{"compound": "P63/mmc Tm(0001) on P63mc AlN(0001)B, fit 2", "method": "r2SCAN+rVV10", "minimum atom–atom distance between film and substrate [Å]": 2.40, "interface dipole [eV]": 1.07}